Computed values

Crystal, Symmetry, Functional, Remark, Result
ScZrAg4, P4/mmm, r2SCAN, -, density of states within about 0.4 eV of the Fermi level 0.466 states/eV per atom; highest zone-centre vibration of the computed cell 229.2 cm⁻¹
Ca3PF3, P2_1/m, GAM, doubtful: it includes the strain energy of another functional's geometry, energy of formation -2.62 eV/atom